Calculated properties

Formula & Space group & Case & Method & Remark & Result \\
\hline
bare wurtzite ZnO(10-10) & - & reaction ZrCl4 → ZrCl3* + Cl* (dissociative adsorption), 1.34 nm² surface cell & RPBE//r2SCAN+rVV10 & not checked against measurements & adsorption energy before reaction (negative if bound) -2.00 eV; reaction energy (from the separated reactants to the product) -1.85 eV \\
an O vacancy with added S near the interface of amorphous HfO2 on amorphous InGaZnO4 & - & 0.0 Å into the amorphous HfO2 from interface 1 & HISS & one site in one model; the glass itself may hold the carrier; the defect moves or rebonds away from this site; includes a wider rearrangement of the stack; the same calculation in HSE06 missed its lab check & transition level above valence band of amorphous InGaZnO4 (+6/+4) 2.78 eV; transition level above valence band of amorphous InGaZnO4 (+6/0) 2.77 eV \\
Sc(Me-amd)3 adsorbed on Al/Sc-terminated Al3Sc(111) precovered with 15.3 Al per nm² & - & 2.03 nm² cell, Me-amd: N,N'-dimethylacetamidinate & rev-vdW-DF2 & this method missed its lab check on clean surfaces; the surface itself rearranges; the layer rearranges into a higher form than its reference, and a lower one may exist & adsorption energy (negative if bound) -3.09 eV \\
aqueous conversion of [Pb(C2H3O2)(OH)(H2O)] (roughly seesaw, singlet, ligand bound by 2 carboxyl O) to [Pb(C2H3O2)(OH)(H2O)2] (square pyramidal, singlet, ligand bound by 2 carboxyl O) & - & balanced by liquid water; ligand, in any protonation state: acetate & LC-ωPBE-D3(BJ)/SMD//B3LYP-D4 with no outer waters & not checked against measurements & standard Gibbs energy change at 25 °C 11.7 kJ/mol \\
reaction chd* → cyclo[CH2CHCHCHCHCH]* + H* on Rh(111) precovered with 1.3 hfac per nm² & - & 1.57 nm² cell, chd: 1,3-cyclohexadiene, hfac: hexafluoroacetylacetonate & rev-vdW-DF2 & this method missed its lab check on clean surfaces' barriers & activation barrier from the adsorbed reactant 0.25 eV \\
O vacancy with added 2 H near the interface of amorphous Al2O3 on SnO(001) & - & z = 2.7 Å into SnO, with z = 0 at interface 1 & HSE06+D3(BJ) & one site in one model; includes a wider rearrangement of the stack; a lower state of another sort isn't counted; the passivant doesn't stay bonded at the defect; not checked against measurements & passivation reaction energy (negative if exothermic) exchanging atoms with H2 molecules (Fermi level at mid-gap of SnO) 0.09 eV \\
ligand redistribution HfH2(CH3O)2(g) + BH3(g) → HfH3(CH3O)(g) + BH2OCH3(g) & - & - & r2SCAN-D4//ωB97X-D3(BJ) & not checked against measurements & reaction enthalpy at 298 K 51.2 kJ/mol \\
B solute at the Σ5 (310)[001] STGB in bcc W & - & interstitial segregant, 3.15 atoms/nm² of boundary & PBEsol with spin–orbit coupling + Landauer transport & the same calculation in r2SCAN missed its lab check on pure metals' clean boundaries; the solute changed the boundary's structure; may not be converged & specific resistance added to the clean boundary's 0.25 fΩ m²; specific resistance 1.49 fΩ m²; mean electron reflection probability 54.6 %; Landauer conductance per area 0.3665 ×10¹⁵ S/m² \\
rutile TiO2 codoped with 1 Zn_Ti and 1 W_Ti per 16 f.u. & - & lowest-energy arrangement found, fully relaxed cell, space group Fmm2, ideal rutile cell axes a ≤ b, monodomain at 0 K, strain held fixed & PBEsol & the same calculation in r2SCAN+rVV10 missed its lab check; a very soft mode makes the permittivity uncertain along one axis; functionals disagree over twofold along one direction; the cell is polar, so this may be a frozen ferroelectric's response; its symmetry isn't settled; undoped rutile TiO2 comes out much too soft & lowest principal static permittivity 453; middle principal static permittivity 630; lower bound on the highest principal static permittivity 1500 \\
non-crystalline In-Ga oxide of metal composition In:Ga = 1:1 & - & O atom (bonded to 3 Ga; 3.78 Å from the defect) at interstitial H (charge +1; as a hydroxyl; nearest metals Ga at 2.4 Å, Ga at 2.4 Å, In at 2.8 Å, In at 2.9 Å and Ga at 3.0 Å) & r²SCAN & such values missed their lab check; a learned potential made the glass; includes a lasting rearrangement of the glass & quadrupole coupling C_Q of ¹⁷O 5.24 MHz; field-gradient asymmetry η 0.42 \\
H_i defect in amorphous In-Ge oxide, cation ratio In:Ge = 5:1 & - & averaged over sites & DD-PBE0 + transition-state theory with r2SCAN prefactors & a learned potential made the glass; not checked against measurements; only 5 of 18 sites gave a value; in r2SCAN it would probably ionise first at some sites & log10 of the lowest-barrier hop's rate per second (charge -1, from H on metal to a hydroxyl, at 100 °C) 4.7; log10 of the lowest-barrier hop's rate per second (charge -1, from H on metal to a hydroxyl, at 250 °C) 6.9; log10 of the lowest-barrier hop's rate per second (charge -1, from H on metal to a hydroxyl, at 400 °C) 8.2 \\
C2SiTi3 & P63/mmc, hexagonal & niobium diffusion by exchange with a vacancy, substitutional on the Si site, paired with V_Si & r²SCAN & not checked against measurements; activation energies built on it missed their lab check & migration barrier (within the (001) plane) 1.14 eV; top of the highest hop in which the guest moves (above the lowest guest-vacancy pair) 1.14 eV \\
β-CSi & - & substitutional platinum impurity at the silicon site, spin magnetic moments of 2 and 3 μB in charge states 0 and -1, respectively & r²SCAN & the spin is unsure; the carrier changes its orbital on the way; from an extrapolated curve; such barriers missed their lab check, and real ones can be far lower & classical capture barrier from the configuration-coordinate curves (hole capture at charge -1) 1.38 eV \\
antipolar o-Hf0.5Zr0.5O2 (Pbca) with 3.12% Zn cation substitution compensated by 1.56% vacancies on the O sublattice & - & lattice-matched to the polar phase's (111) plane under +2% biaxial strain, own minimum-energy orientation, cation disorder from a single Zr16Hf15ZnO63 SQS & LDA & not checked against measurements & shortest edge of the pseudocubic cell 5.023 Å; middle edge of the pseudocubic cell 5.060 Å; longest edge of the pseudocubic cell 5.239 Å \\
one adsorbed Si atom on an Fe(100) substrate & - & - & transition-state theory on r2SCAN+rVV10 with RPBE's prefactor & this method missed its lab check on barriers; the prefactor is assumed, and may be tenfold off & rate per path of exchange with a surface atom (25 °C) 1.5e-07 s⁻¹; rate per path of exchange with a surface atom (100 °C) 0.0013 s⁻¹; rate per path of exchange with a surface atom (250 °C) 40 s⁻¹; rate per path of exchange with a surface atom (400 °C) 12000 s⁻¹ \\
one adsorbed Ge atom on an Pd(100) substrate & - & - & PBEsol & - & distance to the nearest Pd atom (at its lowest site) 2.38 Å; height above the clean surface's outermost atom (at its lowest site) 1.32 Å; Bader charge (at its lowest site) 0.54 e; magnitude of its Hirshfeld spin moment (at its lowest site) 0.00 μB \\
Si(110):H (1 H per topmost Si) & - & ordered monolayer of the alkene C8H8 (Si-H* + R-CH=CH2 → Si-CH2CH2R*, R = phenyl), Γ = 3.19 molecules nm⁻², 2/cell & rev-vdW-DF2 & this kind of calculation missed its lab check; such changes were mostly too negative & change in work function on coating (the step in the vacuum level, with no band bending) -0.27 eV \\
aluminum nitride AlN & - & native nitrogen interstitial, charge state -3, Cs symmetry & RPBE at r2SCAN's lattice & - & bond length N-Al (the shortest at the defect) 1.792 Å \\
rutile GeO2 & P42/mnm, tetragonal & substitutional chromium impurity at the germanium site, charge -1, spin 3/2, about D2h symmetry, nucleus: O with 3 Ge at 1.87 to 1.92 Å, 3.94 Å from the atom with the most spin, mean of 8 alike & HSE06 & - & principal ¹⁷O hyperfine value (smallest in size) -0.16 MHz; principal ¹⁷O hyperfine value (middle in size) -0.18 MHz; principal ¹⁷O hyperfine value (largest in size) -0.78 MHz; core-polarization part of the isotropic ¹⁷O hyperfine coupling 0.03 MHz \\
surface reaction WO2Cl2(a) → WO2Cl(a) + Cl(a) on the Si termination of tetragonal WSi2(112) in the presence of 8.0 preadsorbed Cl atoms per nm² & - & 1.24 nm² surface supercell & harmonic transition-state theory on r2SCAN+rVV10//rev-vdW-DF2 & the same calculation in rev-vdW-DF2 missed its lab check on clean surfaces' barriers; the surface itself rearranges; the layer rearranges into a higher form than its reference, and a lower one may exist; an adsorbed state may be short-lived; the layer has a lower arrangement that the search missed; the saddle has no imaginary mode on a rigid slab; may include a further rebuilding of the surface; may be too fast, as any rise to the separated fragments isn't counted & log10 of the forward rate constant in s⁻¹ (200 °C) 10.5; log10 of the forward rate constant in s⁻¹ (300 °C) 10.8; log10 of the forward rate constant in s⁻¹ (400 °C) 11.1 \\
gaseous In(CH2SiMe3)Cl2 & - & name: dichloro(trimethylsilylmethyl)indium & binary-encounter-Bethe (BEB) theory on G0W0 levels//ωB97X-D3(BJ) & not checked against measurements & total electron-impact ionization cross section at 100 eV 25.5 Å²; total electron-impact ionization cross section at 200 eV 20.0 Å²; total electron-impact ionization cross section at 500 eV 11.7 Å²; total electron-impact ionization cross section at 1000 eV 7.09 Å² \\
a-HfO2 (6.7 OH/nm²) & - & surface Hf atom (bonded to 7 O and H; 3.7 Å below the adsorbate-free surface's top heavy atom) beside intact adsorbed AlHMe2, adsorbate coverage of 0.84 per nm² & r2SCAN ΔSCF on r2SCAN+rVV10 geometries & its lab check passed, but had no case like this; one small patch, and a learned potential made the glass; its calibration, in a metal, may not carry over; less sure for a transition metal in a compound & core-level Hf 4f7/2 binding energy (from the vacuum level of the adsorbate-free surface, calibrated to one measured line) 20.85 eV \\
cadmium telluride CdTe & - & substitutional palladium impurity at the cadmium site & r2SCAN+rVV10 with HSE06 band edges & such peaks were too low in GaN & emission peak if radiative (hole capture at charge -1) 0.72 eV \\
heavily oxygen-doped BAs (F-43m, 1.1×10²¹ dopant atoms/cm³ on 3.12% of the arsenic sites) & - & periodic array of neutral dopants, at the undoped r2SCAN lattice, lowest competing form, site symmetry 3m & r²SCAN & not checked against measurements & energy relative to the preferred form with site symmetry mm2 0.23 eV; mean nearest-neighbor distance of O 1.953 Å; shortest nearest-neighbor distance of O 1.654 Å; longest nearest-neighbor distance of O 2.849 Å; displacement of O from the lattice site 0.52 Å; magnetic moment per dopant 1 μB \\
(0001) surface of β-Si3N4 bearing 6.0 NH2 and 6.0 NH per square nanometer & - & band of the skeletal bend at C bonded to three C and Hf (mixed with the skeletal bend at CH bonded to two C and Hf; the higher in wavenumber of 2 such; 3 modes per cell) at the reacting site after the step N-H* + Hf(MeCp)2Me(OMe) → N-Hf(MeCp)2(OMe)* + CH4, 1.5 nm² supercell & rev-vdW-DF2 & not checked against measurements; the product may have lower forms & infrared intensity (per cell, field normal to the surface) 2.3 km/mol \\
quartz (O2Si) & P3221, trigonal & defect pair of a hydrogen interstitial and a substitutional phosphorus impurity at the silicon site, spin state with total moment 1 μB for defect charge -1 and 0 μB for defect charge -2, metastable form of the defect at charge -1 & r²SCAN & one charge is never the lowest (negative U); the pair isn't bound at some charges; such barriers missed their lab check, and real ones can be far lower & classical capture barrier from the configuration-coordinate curves (electron capture at charge -1) 0.10 eV; Marcus capture barrier (electron capture at charge -1) 0.15 eV; Marcus capture barrier (hole capture at charge -2) 0.99 eV \\
H-terminated diamond(111) surface, one H atom per outermost C atom & - & surface C atom (bonded to 3 C, and to Mo of the adsorbate; 0.1 Å above the adsorbate-free surface's top heavy atom) beside the adsorbed product of the step C-H* + MoO2Cl2 → C-MoO2Cl* + HCl, adsorbate coverage of 1.14 per nm² & HSE06 ΔSCF on r2SCAN+rVV10 geometries & its lab check passed, but had no case like this; the product may have lower forms & core-level C 1s binding energy (from the vacuum level of the adsorbate-free surface, calibrated to one measured line) 288.11 eV; core-level C 1s binding-energy shift (relative to the substrate's own line) -0.12 eV \\
Ru(10-10) with 1.1 O per nm² on its terrace & - & etch step *RuO2 + *O → RuO3(g) (the Ru is an adatom, and takes O from the terrace), 0.92 nm² cell & RPBE//r2SCAN+rVV10 & not checked against measurements; its electronic state is in doubt; r2SCAN+rVV10's magnetism here may be an artefact & reaction energy (to the separated products) 5.40 eV; reaction energy (to the adsorbed products, before desorption) 0.57 eV; desorption energy of the gaseous product 4.84 eV \\
(0001) face of bare rhenium & - & ordered monolayer of the thiol C6H6S (R-SH → RS* + ½ H2, R = phenyl), Γ = 4.36 molecules nm⁻², 2/cell & rev-vdW-DF2 & this kind of calculation missed its lab check; such tilts were far too large & mean tilt of the tails from the surface normal 29 degrees \\
beta-Ga2O3 & - & substitutional beryllium impurity at the gallium site, charge 0, spin 1/2, on the Ga site with 4 O at a mean 1.84 Å, about Cs symmetry, nucleus: Ga with 6 O at 1.94 to 2.09 Å, 4.19 Å from the atom with the most spin, mean of 2 alike & PBEsol on HSE06 geometries & - & quadrupole coupling eQVzz/h of ⁶⁹Ga 8.91 MHz; net spin on the atom (in its Voronoi cell) 0.000 electrons \\
non-crystalline In–Ga–Zn oxide with [In]:[Ga]:[Zn] = 2:3:1 & - & O atom (bonded to 2 In and 2 Ga; 2.89 Å from the defect) at interstitial H (charge +1; as a hydroxyl; nearest metals Ga at 2.4 Å, Ga at 2.5 Å, In at 2.7 Å, Ga at 2.9 Å and Ga at 3.0 Å) & LAK on r2SCAN geometries & such values missed their lab check; a learned potential made the glass & quadrupole coupling C_Q of ¹⁷O 3.00 MHz \\
hexagonal La2O3 & P-3m1, trigonal & palladium interstitial, in the lowest-energy configuration along its migration path & PBEsol & a rival form or path lies close; not checked against measurements & relaxation volume (charge +2, Fermi level at the valence band top) 20.6 Å³; relaxation volume (charge +2, Fermi level at the conduction band bottom) 21.3 Å³ \\